Computed values

[HSE06 hybrid DFT] Sc3RuAl3Sn2(10-10) (space group P-62m), 12.0 Å film (remark: doubtful: it includes the strain energy of another functional's geometry): surface energy = 1.19 J/m²
[DFT (PBEsol)] AuHgS(0 0 1) (space group C2/m), 12.9 Å film: surface energy = 0.64 J/m²
[vdW-DF2] MgCd5Te6(0 1 0) (space group Cm), 20.6 Å film (remark: doubtful: it includes the strain energy of another functional's geometry): surface energy = 0.27 J/m²
[mBEEF] Ba2IrO6 (space group Fm-3m), (111) surface, 14.0 Å film (remark: doubtful: it includes the strain energy of another functional's geometry): surface energy = 0.30 J/m²
[PET-MAD-S 1.6 (machine-learned potential)] Ru2Rh3Pt4(0 0 1) (space group C2/m), 11.6 Å film: surface energy = 1.95 J/m²
[r2SCAN+D3(BJ)] K2PdS2(1 0 0) (space group Immm), 10.8 Å film: surface energy = 1.10 J/m²
[optPBE-vdW] Fe2Co3 (space group R-3m), (10-11) surface, 8.5 Å film (remark: not the ground state; doubtful: it includes the strain energy of another functional's geometry): surface energy = 2.44 J/m²
[PET-OMAD-S (machine-learned potential)] V4AuCuC2(11-20) (space group P-6m2), 4.3 Å film: surface energy = 2.71 J/m²
[HSE06 hybrid DFT] TaTe2Br2(0 1 0) (space group C2/m), 12.5 Å film (remark: doubtful: it includes the strain energy of another functional's geometry): surface energy = -0.06 J/m²
[r2SCAN meta-GGA] Ag3In(1 0 0) (space group I4/mmm), 4.2 Å film: surface energy = 0.86 J/m²
[HSE06 hybrid DFT] Sr5AgO6(0 1 0) (space group C2/m), 10.5 Å film (remark: doubtful: it includes the strain energy of another functional's geometry): surface energy = 1.12 J/m²
[PET-OMat-S (machine-learned potential)] Ba2CN2Br2 (space group C2/m), (010) surface, 9.2 Å film: surface energy = 0.28 J/m²
[DFT (PBEsol)] IrRh2Ni2Al5 (space group P4/mmm), (110) surface, 6.2 Å film: surface energy = 1.95 J/m²
[BEEF-vdW] FePdAl2(1 1 0) (space group P4/mmm), 4.1 Å film (remark: doubtful: it includes the strain energy of another functional's geometry): surface energy = 1.73 J/m²
[r2SCAN meta-GGA] stannite copper cadmium germanium sulfide(1 0 0), 13.6 Å film: surface energy = 0.88 J/m²
[PET-MAD-S 1.6 (machine-learned potential)] Sr2Sc2Bi2S(1 0 0) (space group I4/mmm), 9.7 Å film: surface energy = 0.73 J/m²
[DFT (PBEsol)] Tl2HgSe2(0 1 0) (space group Pbam), 5.7 Å film: surface energy = 0.28 J/m²
[r2SCAN meta-GGA] Sr5Sn2 (space group C2/c), (001) surface, 4.2 Å film: surface energy = 0.49 J/m²
[r2SCAN meta-GGA] Ta4Co5(1 0 0) (space group I4/mmm), 16.0 Å film (remark: doubtful: it includes the strain energy of another functional's geometry): surface energy = 3.25 J/m²
[PET-OMAD-S (machine-learned potential)] YScPd4Sn2 (space group R-3m), (11-20) surface, 11.6 Å film: surface energy = 1.08 J/m²
[TM] CaCu2GaGe(1 0 0) (space group Imm2), 12.0 Å film (remark: doubtful: it includes the strain energy of another functional's geometry): surface energy = 1.27 J/m²
[PET-MAD-S 1.6 (machine-learned potential)] Ag2BiSbSe4(1 1 0) (space group Imma), 11.4 Å film: surface energy = 0.24 J/m²
[DFT (PBEsol)] CaMg4Pd2(0 0 1) (space group P4_2/mnm), 6.6 Å film: surface energy = 0.99 J/m²
[HSE06 hybrid DFT] RbBa2TaO5(0 1 0) (space group Immm), 12.9 Å film: surface energy = 0.76 J/m²
[CHGNet 0.3.0 (machine-learned potential)] Ti2RuRh (space group Fm-3m), (110) surface, 8.6 Å film: surface energy = 0.89 J/m²
[r2SCAN meta-GGA] La2YIn3Te6(0 1 0) (space group C2/m), 13.3 Å film: surface energy = 0.49 J/m²
[SevenNet-0 (machine-learned potential)] AgNi2GaF8 (space group Cmmm), (100) surface, 10.0 Å film: surface energy = 0.49 J/m²
[rev-vdW-DF2] CoNi(1 0 0) (space group Pnma), 8.5 Å film (remark: doubtful: it includes the strain energy of another functional's geometry): surface energy = 2.54 J/m²
[MACE-MPA-0 (machine-learned potential)] half-Heusler NiMnSb(1 1 0) (space group F-43m), 8.2 Å film: surface energy = 1.09 J/m²
[DFT (PBEsol)] Y3PtZn2(11-20) (space group P-3m1), 9.8 Å film: surface energy = 1.14 J/m²
[DFT-LDA] TiCo2NiSi2 (space group P21/m), (010) surface, 7.3 Å film (remark: doubtful: it includes the strain energy of another functional's geometry): surface energy = 2.72 J/m²
[HSE06 hybrid DFT] YWB4 (space group Pbam), (010) surface, 17.4 Å film (remark: doubtful: it includes the strain energy of another functional's geometry): surface energy = 2.88 J/m²